ordered W2Al0.25Ga0.75 [Immm] by PET-MAD-S 1.6 (machine-learned potential) → Hill shear modulus 106.7 GPa, Hill-averaged Young's modulus 275.3 GPa, maximum zone-centre phonon frequency ω_max of the modelled cell 326.4 cm^-1, ΔH_mix relative to W2Al (I4/mmm) and W2Ga (I4/mmm) -2.218 meV/atom, Poisson's ratio from the Hill-averaged bulk and shear moduli 0.290, longitudinal wave velocity of the polycrystalline aggregate 4.857 km/s